Calculated properties

K2RhTe3O12 [R-3m, rhombohedral]
functional: r2SCAN shifted to the HSE06 gap
optical absorption coefficient for vertical transitions at a wavelength of 589 nm: 9.0 per μm